Calculated properties

Formula	Symmetry	Functional	Result
ScNbC2	R-3m	GGA-PBE	density of states at the Fermi level 0.155 states/eV per atom; mean Fermi velocity ⟨vF⟩ 5.569 10⁵ m/s
Al2In2Sr	Imm2	PBE+D3	enthalpy of formation -0.25 eV/atom